Simulation summary

As measured, Al0.5In0.5N (alloy, wurtzite, P63mc) has an optical gap of 2.56 eV (film, sputtered on sapphire, degenerate n-type 10^20-10^21 cm-3, Burstein-Moss shifted). Calculations on trigonal InAlN2 (P3m1, no. 156) (-1% (11-20) biaxial strain) with hybrid DFT (HSE06) yield a calculated smallest direct gap of 2.149 eV.